Simulation summary

r2SCAN+rVV10 predicts that a slab model of the monoclinic HfO₂ (011) surface (P21/c, free-standing, 8 cation layers) (relaxed in-plane lattice parameters, as-cut surface areas, clean surfaces) (remark: not checked against measurements) has an average Bader charge per cation in cation layer 1 from each surface, both sides averaged of 2.58 e, an average Bader charge per cation in cation layer 2 from each surface, both sides averaged of 2.64 e, an average Bader charge per cation in cation layer 3 from each surface, both sides averaged of 2.65 e and an average Bader charge per cation in cation layer 4 from each surface, both sides averaged of 2.65 e.

r2SCAN+rVV10 predicts that the ligand transfer O* + SF4 → O-SF3* + F*, which hands F to a top Cu atom (originally bonded to 1 O) on unpassivated Cu₂O(111) surface (cell area 1.24 nm²) (remark: its electronic state is in doubt; other bonds change too) has a ΔE_ZPE for the reaction, from isolated reactants to product of -0.03 eV.

DFT (r2SCAN) gives oxygen vacancy in amorphous In–Ga–Zn–O (In:Ga:Zn = 2:3:1) (174-atom cell, configuration 4, Fermi energy at the conduction band edge, ½O₂ reference) (remark: a learned potential made the glass; not checked against measurements) a site-minimum formation energy, charge 0 of 2.81 eV.

DFT (r2SCAN) predicts that tetragonal (P42/nmc) Hf0.5Zr0.5O2 with Sr on 6.25% of the cation sites and compensating vacancies on 3.12% of the O sites (stress-free, one quasi-random Hf15Zr15Sr2O62 cell) (remark: the same calculation in r2SCAN+rVV10 missed its lab check; the tetragonal cell is distorted, and is tetragonal only on average) has a mean static dielectric constant at fixed strain of 32.6, a smallest principal component of the clamped static dielectric tensor of 28.2, a second-largest principal static permittivity at constant strain of 31.6 and a maximum principal value of the clamped static dielectric tensor (constant strain) of 38.0.

r2SCAN ΔSCF on r2SCAN+rVV10 geometries predicts that a C atom (in CO; bonded to O, and to N of the surface) of reacted CO (turned into CNO (with N from the slab, on Ta)) on bare cubic TaN(100), distorted (coverage 0.65 per nm²) (remark: its lab check passed, but had no case like this; the thin slab distorts; the surface is metastable, as it has a lower form; includes a rearrangement of the slab; the slab is probably too thin, so it may be 0.4 eV off; other products may be lower) has a C 1s core-level binding energy relative to E_F (calibrated against one experimental peak) of 287.71 eV.

HSE06 (relaxed in HSE06) predicts that interstitial O in a non-crystalline In-Ga-Zn mixed oxide (In:Ga:Zn = 1:2:1 by moles of metal) (at a site where it rests at charge 0 as a peroxide ion, with O bonded to In at 2.11 Å, Zn at 2.11 Å, and O bonded to Ga at 1.85 Å, In at 2.32 Å) (remark: a learned potential made the glass; not checked against measurements, and a related check on crystals missed; one site in one model) has a correlation energy U of -0.64 eV.

r2SCAN+rVV10//rev-vdW-DF2 predicts that the elementary step SiH₂I* + * → SiH₂* + I* on NbSi₂(10-12) with Si termination (remark: the same calculation in rev-vdW-DF2 missed its lab check; a bond is so stretched that an adsorbate may be little more than its pieces; the saddle has no imaginary mode on a rigid slab; the top lies below the separated reactants or products) has an activation barrier relative to the adsorbed reactant of -0.01 eV.

B2GP-PLYP-D3(BJ)//ωB97X-D3(BJ) gives the LaO⁻ + F dissociation channel of electron attachment to an isolated LaOF molecule (remark: not checked against measurements) a thermodynamic energy threshold E_thr at 0 K of 5.09 eV.

harmonic transition-state theory on optB88-vdW//rev-vdW-DF2 predicts that the dissociation of adsorbed CH₃NH into adsorbed CH₃N and H on the Al/Co-terminated CoAl(110) surface (remark: the same calculation in rev-vdW-DF2 missed its lab check on barriers) has a log10 of the rate constant of the forward reaction in s⁻¹ at 200 °C of 9.4, a log10 of the rate constant of the forward reaction in s⁻¹ at 300 °C of 10.1, a log10 of the rate constant of the forward reaction in s⁻¹ at 400 °C of 10.6 and a base-10 logarithm of the per-site reverse rate constant in s⁻¹ at 300 °C and unit coverages of 2.2.

PBEsol ΔSCF on r2SCAN+rVV10 geometries gives an O atom (bonded to H and C, and to Zr of the surface) of intact adsorbed HCOOH on pristine (-111) facet of m-ZrO₂ (adsorption density 0.75 nm⁻²) (remark: its lab check passed, but had no case like this; at best metastable, as a reacted form is lower) a binding energy E_b of the oxygen 1s level with respect to the vacuum level of the surface without adsorbates (calibrated to one measured line) of 538.53 eV and an O 1s core-level shift with respect to the substrate line of 3.19 eV.

ωB97M-V//ωB97X-D3(BJ) predicts that the gas-phase dissociative electron attachment e⁻ + NHEt → NEt⁻ + H (parent molecule: ethylaminyl radical) (remark: not checked against measurements) has a thermodynamic energy threshold E_thr at 0 K of 3.42 eV.

r2SCAN+rVV10 on rescaled rev-vdW-DF2 geometries predicts that Pt in place of one Si atom 3.2 Å below the Si-terminated Mo3Si(110) surface (remark: the same calculation in rev-vdW-DF2 missed its lab check on pure metals) has a Pt-for-Si substitution energy vs. solid platinum and silicon of 0.85 eV.

r2SCAN+rVV10 predicts that TiO₂ in the rutile structure with Ti partially replaced by Al and V (1 and 1, respectively, in 16 formula units) (most stable of the configurations tested, unstressed, monoclinic Cm) (remark: not checked against measurements) has an effective number of nearest neighbors around V of 4.8, a maximum atomic displacement of V relative to its ideal position of 0.19 Å, a mean distance between aluminum and its coordinating neighbours of 1.909 Å, a shortest nearest-neighbour bond length at Al sites of 1.887 Å, an effective number of nearest neighbors around Al of 6 and a maximum atomic displacement of Al relative to its ideal position of 0.06 Å.

RPBE//rev-vdW-DF2 gives the (101) surface of TiSi2 (space group Fddd) (axes: 4.8 × 8.3 × 8.5 Å) (remark: not checked against measurements) a vacuum work function of 4.09 eV. Experimentally, TiSi2 (Fddd) has a work function of 3.95 eV.

PBEsol + dilute-defect thermodynamics with r2SCAN vibrations predicts that a Ru vacancy in ruthenium aluminide (space group Pm-3m) (remark: the same calculation in r2SCAN missed its lab check on diffusion in compounds; uses lower magnetic states in which it wasn't relaxed) has a log10 c_eq (per lattice site) at 400 °C, stoichiometric composition of -11.2, a log10 of the equilibrium defect site fraction (per lattice site) at 400 °C, 0.2 at.% Al excess of -8.5 and a log10 of the equilibrium defect site fraction (per lattice site) at 400 °C, 0.2 at.% Ru excess of -13.9.

PBEsol on r2SCAN+rVV10 geometries gives La/Al co-substituted Sr₃Ti₂O₇ (Ruddlesden-Popper phase, 1 La replacing Sr and 1 Al replacing Ti in 2 f.u.) (lowest arrangement found, stress-free, space group Amm2, the ideal Ruddlesden-Popper cell's axes a ≤ b) (remark: not checked against measurements) a mean Born dynamical charge of titanium in the a direction of 6.54 e, an average Born dynamical charge of Ti along b of 6.54 e, an avg. Ti Born effective charge (BEC, cc component) of 5.59 e, a mean Born dynamical charge of aluminum in the a direction of 3.84 e, an average Born dynamical charge of Al along b of 3.84 e and an avg. Al Born effective charge (BEC, cc component) of 3.42 e.

HSE06 ΔSCF on r2SCAN+rVV10 geometries gives a Cl atom (bonded to Mo; Cl-Mo 2.30 Å; one of 2 alike) of intact adsorbed MoOCl4 on dried non-crystalline SiO₂ with strained, surface-exposed Si and free OH at an areal density of 1.4 nm⁻² (adsorption density 0.69 nm⁻²) (remark: its lab check passed, but had no case like this; one small patch, and a learned potential made the glass; the surface is metastable, as it has a lower form; at best metastable, as a reacted form is lower; less sure, as electrons probably drifted into a level that the hole pulls down) a binding energy E_b of the chlorine 2p3/2 level with respect to the vacuum level of the surface without adsorbates (calibrated to one measured line) of 205.57 eV.

RPBE on rescaled r2SCAN geometries gives a suspended (110)-oriented film, 1.21 nm in thickness, of nickel monoaluminide (space group Pm-3m) (6 atomic planes, ordered array of 8.6 F adatoms per nm² on the upper surface) an electronic density of states D(E_F) per atom of the conducting material of 0.548 states/(eV atom).

DFT (r2SCAN) predicts that an O atom (bonded to 3 Ga; 2.78 Å from the defect) at interstitial H (charge +1; as a hydroxyl; nearest metals Ga at 2.4 Å, Ga at 2.5 Å, Ga at 2.5 Å, Zn at 2.6 Å and Zn at 2.7 Å) in non-crystalline Ga-Zn oxide of metal composition Ga:Zn = 1:1 (remark: not checked against measurements; a learned potential made the glass; without the cell's charged background, about 0.2 eV higher per unit of positive charge; with the core hole its sign may differ) has an initial-state O 1s core-level shift (CLS) from the mean O binding energy in the defect-free film of 0.57 eV and an initial-state ΔBE(O 1s) vs. the same atom without the defect of 0.29 eV.

ωB97M-V/SMD//B3LYP-D4 gives hydrolysis of the Si–N bond in the silicon nitride cluster model Si(NH₂)₂F-NHSiH₃ by water in aqueous solution (no further explicit waters, etchant at 1 mol/L, associative path) (remark: this method missed its lab check) an E_elec(RC) rel. to isolated reactants of -18.0 kJ mol⁻¹, an E_el(TS1) − E_el(separated reactants) for Si–O bond formation with H transfer of 56.2 kJ mol⁻¹, an electronic energy of intermediate 1 (adduct) referenced to the infinitely separated reactants of -78.5 kJ mol⁻¹, a second-step (H transfer) transition-state electronic energy relative to the reactants at infinite separation of 47.8 kJ mol⁻¹, an electronic energy ΔE of intermediate 2 (adduct) referenced to the free reactants of -17.7 kJ mol⁻¹ and an electronic energy of the third saddle point (Si-N breaking) relative to the separated-reactant limit of -6.6 kJ mol⁻¹.

PBE0-D3(BJ)/SMD//B3LYP-D4 with no outer waters gives the aqueous equilibrium [In(C2H4NO2)(H2O)4]²⁺ + C2H4NO2⁻ ⇌ [In(C2H4NO2)2(H2O)2]⁺ + 2 H2O (ligand, in any protonation state: glycinate) (remark: the same calculation in ωB97M-V/SMD missed its lab check; the method's mean absolute error on like measurements is 8.8 log units) a log₁₀ K_bind (25 °C) of 17.1.

PBEsol + Boltzmann transport with a constant mean free path gives Sb4 Zr5 (space group P6₃/mcm) (r2SCAN lattice parameters and atomic positions) (remark: the same calculation in r2SCAN missed its lab check; the mean Hall coefficient's sign depends on the scattering that is assumed; so anisotropic that a polycrystal's value can lie far from the mean) an initial slope dρ_H/dB of the ordinary Hall resistivity for B ∥ a at 295 K (negative if electron-like) of -4.84 ×10⁻¹⁰ m³/C, an ordinary part of the weak-field Hall coefficient at 295 K for H//c (R_H < 0 if electron-like) of 16.4 ×10⁻¹⁰ m³/C and an ordinary ⟨R_H⟩ (295 K, B → 0, orientation average) of 2.23 ×10⁻¹⁰ m³/C.

optB88-vdW//rev-vdW-DF2 predicts that the reaction Mo(N(CH3)2)* + H* → Mo* + HN(CH3)2* on Mo(321) (remark: this method puts whole depositions too far uphill) has a Δ_rE for separately adsorbed species of 0.83 eV.

ωB97M-V//PBE0-D3(BJ) predicts that the gas-phase reaction GaH2Et → GaH2 + Et (remark: not checked against measurements) has a bond dissociation enthalpy at 298 K of 294.5 kJ mol⁻¹, a Δ_rG (298 K, 1 bar) of 245 kJ mol⁻¹, a Δ_rG (500 K, 1 bar) of 210 kJ mol⁻¹ and a Δ_rG (700 K, 1 bar) of 177 kJ mol⁻¹.

PBEsol + Landauer transport gives the fcc Cu(111) / L12 Al3Sc(111) junction (lower crystal first, 16:3 ratio of surface cells, max. strain 0.5%, 30° between close-packed directions of adjacent crystals) (remark: the same calculation in r2SCAN missed its lab check on sharp joins of pure metals; an idealized interface) a Sharvin-corrected specific resistance of 1.60 fΩ m², a ⟨R⟩ for electrons impinging from the bottom Cu lead of 69.8 %, a R̄ for electrons incident from the upper Al₃Sc of 37.8 % and an area-normalised Landauer conductance, G/A of 0.3355 ×10¹⁵ S/m².

r2SCAN+rVV10 predicts that BH3 adsorbed on Ru(0001), with a quarter layer of O in hcp hollows (2×2) (coverage 0.99 per nm², reacted: split into BH2 (on O and Ru) and H (on Ru), 1 B-H bond opened) (remark: not checked against measurements; counts from the monomer, though the vapour can be largely dimers; other products may be lower) has an adsorption energy of the reacted state relative to the gas-phase molecule (negative if exothermic) of -2.88 eV.

r2SCAN+rVV10 gives N on S's site beside a vacancy of S across the layer in free-standing monolayer 2H-MoS2 (remark: not checked against measurements) an E_f(q=0), references N₂ gas and α-S of 3.96 eV.

HSE06 on r2SCAN geometries gives an O vacancy (charge +1; the missing O was bonded to 3 In; nearest metals In at 1.7 Å, In at 2.2 Å, In at 2.3 Å, In at 3.2 Å and In at 3.6 Å) in non-crystalline In–Ga–Zn oxide with [In]:[Ga]:[Zn] = 10:1:1 (remark: not checked against measurements; a learned potential made the glass; this form is never the stable one in HSE06) an RMS field spread σ_B of the whole In, Ga and H EPR hyperfine pattern about its center of gravity of 370.3 mT, a second-moment width √M_2 of the full In, Ga and H ESR hyperfine envelope omitting the nucleus with the largest share of M_2 of 26.4 mT and an unpaired-spin participation ratio relative to the cell size (about 180 atoms) of 0.035.

hybrid DFT (HSE06) gives Zr on Al's site in wurtzite AlN (space group P63mc) (in its lowest form at each charge) (remark: not checked against measurements) a lowest principal elastic dipole moment at charge -1 and E_F = E_v (positive sign: defect expands the lattice) of 3.7 eV, an elastic dipole P_mid (intermediate eigenvalue, positive for outward expansion of the crystal), charge -1, E_F = VBM of 20.9 eV and a largest principal value of the elastic dipole tensor in charge state -1 with the Fermi level at the VBM (positive for lattice expansion) of 20.9 eV.

r2SCAN+rVV10 gives free-standing α-Al₂O₃ in the corundum structure (R-3c, (11-20) slab, thickness = 5 cation layers) (pristine surface, indexed using lattice parameters 4.8, 4.8 and 13.0 Å) (remark: not checked against measurements; the k-mesh can miss a band edge) an electron affinity (EA) based on the bulk conduction band edge, averaged over the top and bottom surfaces of 1.65 eV.

HSE06 (partly with r2SCAN force constants) + T-matrix and Boltzmann transport gives Ge substituting for Be in wurtzite beryllium oxide (space group P6₃mc) (1e20 neutral defects per cm³ at 300 K, in the relaxation time approximation) (remark: the same calculation in r2SCAN missed its lab check) a phonon frequency at 50% cumulative lattice thermal conductivity of 11 THz and a Λ_ph at 50% cumulative κ_ph of 30 nm.

DFT (r2SCAN) gives polar orthorhombic (Pca21) ZrO2 with Sr on 3.12% of the cation sites and compensating vacancies on 1.56% of the O sites ((111) film at -3% biaxial strain, one quasi-random Zr31SrO63 cell, lowest unconstrained path found for polarization reversal in 32 formula units) (remark: not checked against measurements; the path passes a structure below both polar states) a ferroelectric switching barrier of 19.4 meV per formula unit.